Simulation summary

| Compound | Space group | System | Theory | Result |
|---|---|---|---|---|
| Ru2ZnAl3 | P4/mmm | Li substituting for Zn, 1 in 4 | PBEsol+DMFT | largest persistent d-electron local moment in the paramagnet 0.055 μB; maximum instantaneous local moment of a d shell 1.362 μB |
| TiNbVSn (110) surface | F-43m, no. 216 | 4.5 Å thin film | PBEsol+DMFT | largest persistent d-electron local moment in the paramagnet 0.663 μB; maximum instantaneous local moment of a d shell 2.087 μB; ratio of the quasiparticle effective mass to the band mass 1.403 |
| Cr2GaC MAX phase | P63/mmc | Pb substituting for Ga, 12.5% Pb | PBEsol+DMFT | largest persistent d-electron local moment in the paramagnet 0.437 μB; maximum instantaneous local moment of a d shell 1.981 μB |
| ScMnPd6 | P4/mmm | Ti substituting for Mn, 1 in 4 | PBEsol+DMFT | largest persistent d-electron local moment in the paramagnet 4.117 μB; maximum instantaneous local moment of a d shell 4.193 μB |
| KMnSbI6 (11-20) surface | P312, no. 149 | 11.3 Å thin film | PBEsol+DMFT | largest persistent d-electron local moment in the paramagnet 4.869 μB; maximum instantaneous local moment of a d shell 4.882 μB |
| MnRuNiAl | F-43m | - | PBEsol+DMFT | largest persistent d-electron local moment in the paramagnet 3.390 μB; maximum instantaneous local moment of a d shell 3.591 μB |
| CoPd5 (100) surface | Cmmm, no. 65 | 3.8 Å thin film | PBEsol+DMFT | largest persistent d-electron local moment in the paramagnet 1.955 μB; maximum instantaneous local moment of a d shell 2.062 μB |
| LuCuO3 | R-3c, no. 167 | - | PBEsol+DMFT | largest persistent d-electron local moment in the paramagnet 0.128 μB; maximum instantaneous local moment of a d shell 0.951 μB; ratio of the quasiparticle effective mass to the band mass 1.351 |
| Ta5Ti2C7 | R-3m, no. 166 | - | PBEsol+DMFT | largest persistent d-electron local moment in the paramagnet 0.049 μB; maximum instantaneous local moment of a d shell 1.496 μB |
| Ta3Nb2CrC6 | P3m1 | - | PBEsol+DMFT | largest persistent d-electron local moment in the paramagnet 1.564 μB; maximum instantaneous local moment of a d shell 2.366 μB |
| MoGeO2 (11-20) surface | R-3m, no. 166 | 5.6 Å thin film | PBEsol+DMFT | largest persistent d-electron local moment in the paramagnet 0.065 μB; maximum instantaneous local moment of a d shell 1.600 μB; ratio of the quasiparticle effective mass to the band mass 1.059 |
| Ti4CrCN4 | R-3m, no. 166 | - | PBEsol+DMFT | largest persistent d-electron local moment in the paramagnet 1.980 μB; maximum instantaneous local moment of a d shell 2.486 μB |
| Ni5InP | P4/mmm, no. 123 | - | PBEsol+DMFT | largest persistent d-electron local moment in the paramagnet 0.050 μB; maximum instantaneous local moment of a d shell 0.985 μB |
| MgCo6GaC2 | Fm-3m, no. 225 | neutral magnesium vacancy, supercell of 40 atoms | PBEsol+DMFT | largest persistent d-electron local moment in the paramagnet 0.416 μB; maximum instantaneous local moment of a d shell 1.480 μB |
| Sr2NiAuN | P4/mmm, no. 123 | - | PBEsol+DMFT | largest persistent d-electron local moment in the paramagnet 0.030 μB; maximum instantaneous local moment of a d shell 0.714 μB |
| Ti2CoAl (11-20) surface | R3m, no. 160 | 5.7 Å thin film | PBEsol+DMFT | largest persistent d-electron local moment in the paramagnet 0.682 μB; maximum instantaneous local moment of a d shell 1.801 μB; ratio of the quasiparticle effective mass to the band mass 1.407 |
| Pd3Ag2Sn | P2/m, no. 10 | - | PBEsol+DMFT | largest persistent d-electron local moment in the paramagnet 0.008 μB; maximum instantaneous local moment of a d shell 0.633 μB; ratio of the quasiparticle effective mass to the band mass 1.016 |
| SrVNiAs2 | I-4m2, no. 119 | substitutional platinum impurity at the nickel site, 1 in every 5 substituted | PBEsol+DMFT | largest persistent d-electron local moment in the paramagnet 1.082 μB; maximum instantaneous local moment of a d shell 2.161 μB |
| AgCu2PS4 | Pmn2_1, no. 31 | substitutional manganese impurity at the copper site, 1 in every 8 substituted | PBEsol+DMFT | largest persistent d-electron local moment in the paramagnet 4.634 μB; maximum instantaneous local moment of a d shell 4.677 μB |
| Ti2Ag | I4/mmm, no. 139 | substitutional cadmium impurity at the titanium site, 5.56% Cd doping | PBEsol+DMFT | largest persistent d-electron local moment in the paramagnet 0.171 μB; maximum instantaneous local moment of a d shell 1.702 μB |
| Pt5Ni3 | P4/mmm, no. 123 | substitutional copper impurity at the nickel site (site 2 of 2), 16.7% Cu doping | PBEsol+DMFT | largest persistent d-electron local moment in the paramagnet 0.389 μB; maximum instantaneous local moment of a d shell 1.079 μB |
| Mo2V2S7Se | P3m1 | - | PBEsol+DMFT | largest persistent d-electron local moment in the paramagnet 0.554 μB; maximum instantaneous local moment of a d shell 1.855 μB |
| Mn2HfSnO6 | R3, no. 146 | substitutional indium impurity at the manganese site (6-fold site), 1 in every 8 substituted | PBEsol+DMFT | largest persistent d-electron local moment in the paramagnet 4.850 μB; maximum instantaneous local moment of a d shell 4.865 μB |
| RhAl4Ge (110) surface | I4_1/amd, no. 141 | 4.2 Å thin film | PBEsol+DMFT | largest persistent d-electron local moment in the paramagnet 0.023 μB; maximum instantaneous local moment of a d shell 1.065 μB; ratio of the quasiparticle effective mass to the band mass 1.013 |